DFT results

LAK run on pyrite PtN2 finished: average electron effective mass = 0.61 m_0